Simulation summary

With DFT-r2SCAN, we obtain for a MgTi₅(112̄0) slab (space group P6̄m2, #187) (5.8 Å film) a calculated band-gap energy of 0.00 eV.
With DFT-r2SCAN, we obtain for Ru substituting for Co in V3Co (space group Pm-3n) (1 in 8) an a-axis length of 4.633 angstrom, a doped-site bond distance d_avg, averaged over the 12 nearest neighbours of 2.619 angstrom and a lattice volume change on a per-atom basis of 1.154 %.
With DFT-HSE06, we obtain for Fe₂Co₅Si (space group Pbam, #55) a net spin moment of 1.78 μB per atom.
With DFT (LDA), we obtain for an Y₈Zn₂In(110) slab (space group C2/m, #12) (14.4 Å film) a WF of 2.20 eV.
With DFT-r2SCAN, we obtain for Li8ZnCdN4 (space group P2/m) a strong optical absorption onset E_onset at 10 μm⁻¹ of 2.517 eV, a spectral reflectance at 589 nm of 23.67 %, a real part of the complex refractive index at 589 nm of 2.895, an optical extinction coefficient at a wavelength of 589 nm of 0.030, a real part of the complex refractive index at 193 nm of 1.300 and an optical extinction coefficient at a wavelength of 193 nm of 1.295.
With DFT-r2SCAN, we obtain for a Co dopant on an Al site in tetragonal Pt₃Al (space group P4/mbm, #127) (1 in 8) an a-axis length of 5.470 angstrom, a cell length c of 7.876 angstrom, a doped-site bond distance d_avg, averaged over the 10 nearest neighbours of 2.688 angstrom and a lattice volume change on a per-atom basis of -0.119 %.
Calculations on PtPd₆Au₂ (space group C2/m, #12) with vdW-DF-cx yield a density of states N(E) averaged over approximately E_F ± 0.4 eV of 1.463 states/eV per atom.
With DFT (LDA), we obtain for a lead titanate(010) slab (space group C2/m, #12) (7.6 Å film) an E_vac − E_VBM of 5.46 eV. In the lab, PbTiO3 (P4mm) shows an ionisation energy of 6.9 eV (valence band maximum relative to vacuum).